r2SCAN+U predicts that Mn₃Ba₂O₈ [C2/m] has a dNN(Mn–O) of 1.88 Å and a dNN(Ba–O) of 2.50 Å.
DFT (r2SCAN) gives Ir₅Zr₄Mg [P4/mmm] a dNN(Zr–Ir) of 2.77 Å and a dNN(Mg–Ir) of 2.82 Å.
r2SCAN+rVV10 gives NbW3S8 [Pmm2] a dNN(W–S) of 2.40 Å and a dNN(Nb–S) of 2.44 Å.
DFT (r2SCAN) predicts that Ta₂NaKO₆ [P4/mmm] has a dNN(Ta–O) of 1.98 Å, a dNN(Na–O) of 2.79 Å and a dNN(K–O) of 2.81 Å.
DFT (r2SCAN) gives GaZnCa [Pnma] a dNN(Zn–Ga) of 2.58 Å and a dNN(Ca–Zn) of 3.08 Å.
DFT (r2SCAN) gives FeZrC [P-62m] a dNN(Fe–C) of 2.16 Å and a dNN(Zr–C) of 2.45 Å.
DFT (r2SCAN) predicts that Zr2CoP [Amm2] has a dNN(Co–P) of 2.39 Å, a dNN(Zr–Co) of 2.68 Å and a dNN(Zr–P) of 2.71 Å.
r2SCAN+rVV10 gives Cs₂SiSeS₂ [C2/m] a dNN(Si–S) of 2.07 Å, a dNN(Si–Se) of 2.23 Å and a dNN(Cs–S) of 3.49 Å.
r2SCAN+rVV10 predicts that CeS₂Br₂ [C2/m] has a nearest-neighbour S–S distance of 2.04 Å, a dNN(Ce–S) of 2.79 Å and a dNN(Ce–Br) of 2.87 Å.
DFT (r2SCAN) predicts that Ca3Al2N4 [C2/m] has a dNN(Al–N) of 1.85 Å and a dNN(Ca–N) of 2.37 Å.
DFT (r2SCAN) gives Ag₂Pd₅La [I4/mmm] a dNN(Pd–Ag) of 2.80 Å, a dNN(La–Pd) of 2.93 Å and a nearest-neighbour Pd–Pd distance of 2.93 Å.
DFT (r2SCAN) predicts that Ga₃AuPd [Immm] has a dNN(Pd–Ga) of 2.59 Å and a dNN(Au–Ga) of 2.62 Å.
r2SCAN+rVV10 gives C4H6CdClN2O4P [P-1] a dNN(O–H) of 0.98 Å, a dNN(C–H) of 1.08 Å, a dNN(C–N) of 1.33 Å, a dNN(P–O) of 1.51 Å, a dNN(Cd–O) of 2.29 Å and a dNN(H–Cl) of 2.59 Å.
r2SCAN+rVV10 predicts that Pa₂Rb₃S₅Br₂ [I4/mmm] has a dNN(Pa–S) of 2.62 Å, a dNN(Pa–Br) of 2.93 Å, a dNN(Rb–Br) of 3.42 Å and a dNN(Rb–S) of 3.47 Å.
DFT (r2SCAN) predicts that SnBi₂F₈ [C2/m] has a dNN(Bi–F) of 2.32 Å and a dNN(Sn–F) of 2.50 Å.
DFT (r2SCAN) gives In₂AuSr₂ [Amm2] a dNN(Au–In) of 2.85 Å and a dNN(Sr–Au) of 3.35 Å.